{"compound": "hydrogen interstitial in low-density a-InGaZnO4 with a density of 4.75 g cm⁻³", "system": "168-atom supercell, sample 1", "method": "HISS + transition-state theory with r2SCAN prefactors", "remark": "a learned potential made the glass; the activation energy is too high, to judge by measurements", "log₁₀ D_eff (cm² s⁻¹) at 100 °C, accounting for trapping in charge state -1, with the Fermi level at the conduction-band minimum": -16.5, "log₁₀ D_eff (cm² s⁻¹) at 200 °C, accounting for trapping in charge state -1, with the Fermi level at the conduction-band minimum": -13.4, "log₁₀ D_eff (cm² s⁻¹) at 300 °C, accounting for trapping in charge state -1, with the Fermi level at the conduction-band minimum": -11.4, "log₁₀ D_eff (cm² s⁻¹) at 400 °C, accounting for trapping in charge state -1, with the Fermi level at the conduction-band minimum": -10.1}
{"compound": "oxygen vacancy (V_O) in amorphous indium zinc oxide with In:Zn = 1:3", "system": "153-atom supercell, sample 2", "method": "HSE06 (relaxed in HSE06) + transition-state theory with r2SCAN prefactors", "remark": "a learned potential made the glass; not checked against measurements", "common logarithm of the defect's diffusion coefficient in cm² s⁻¹, charge state +2, 100 °C": -20.9, "common logarithm of the defect's diffusion coefficient in cm² s⁻¹, charge state +2, 200 °C": -16.6, "common logarithm of the defect's diffusion coefficient in cm² s⁻¹, charge state +2, 300 °C": -13.8, "common logarithm of the defect's diffusion coefficient in cm² s⁻¹, charge state +2, 400 °C": -11.8}
{"compound": "oxygen vacancy (V_O) in amorphous indium zinc oxide with In:Zn = 1:5", "system": "150-atom supercell, sample 5", "method": "HISS + transition-state theory with r2SCAN prefactors", "remark": "a learned potential made the glass; not checked against measurements; the highest saddle's energy is only estimated", "common logarithm of the defect's diffusion coefficient in cm² s⁻¹, charge state +2, 100 °C": -21.2, "common logarithm of the defect's diffusion coefficient in cm² s⁻¹, charge state +2, 200 °C": -16.9, "common logarithm of the defect's diffusion coefficient in cm² s⁻¹, charge state +2, 300 °C": -14.1, "common logarithm of the defect's diffusion coefficient in cm² s⁻¹, charge state +2, 400 °C": -12.1}
{"compound": "oxygen vacancy in amorphous In–Ga–Zn–O (In:Ga:Zn = 2:3:1)", "system": "174-atom supercell, sample 6", "method": "r2SCAN + transition-state theory", "remark": "a learned potential made the glass; not checked against measurements; a lower path may be missing", "common logarithm of the defect's diffusion coefficient in cm² s⁻¹, charge state +2, 100 °C": -27.2, "common logarithm of the defect's diffusion coefficient in cm² s⁻¹, charge state +2, 200 °C": -21.6, "common logarithm of the defect's diffusion coefficient in cm² s⁻¹, charge state +2, 300 °C": -18.0, "common logarithm of the defect's diffusion coefficient in cm² s⁻¹, charge state +2, 400 °C": -15.4}